V2Rh2ZnIn in P4mm by optPBE-vdW => calculated band gap 0.00 eV
ordered HfS1.25Te0.75 in P3m1 by r2SCAN+rVV10 => V/N 25.5 Å^3/atom